Simulation summary

- W3VS7Se in P3m1, -1.2% biaxial strain in the (0001) plane: LDA computed Eg 0.00 eV
- CdHg2Te3 in C2, +3% uniaxial strain along [100], other dimensions held: PBE strain energy 2.898 meV/atom, σ (uniaxial, tension positive) 0.876 GPa
- ordered Si0.5Ge0.5 in Imm2, -2.25% biaxial strain in the (100) plane, other dimensions held: GLLB-SC computed Eg 0.57 eV; vs experiment: Si0.5Ge0.5 (alloy, amorphous): optical gap = 1.45 eV (film, hydrogenated a-Si,Ge:H, about 50 at.% Ge, glow discharge, Tauc plot)
- TaSiC2 in P3m1: PET-OMAD-S (machine-learned potential) volume per atom 12.2 Å3/atom